formula  system  method  remark  formation energy (against CH4(g) and H2(g)) [eV]  change in adsorption energy from the clean surface (positive if weaker) [eV]
CCHCHCHC adsorbed on Ir(111) precovered with 3.9 N per nm²  1.03 nm² cell  RPBE//rev-vdW-DF2  the same calculation in rev-vdW-DF2 missed its lab check on clean surfaces  6.80  0.76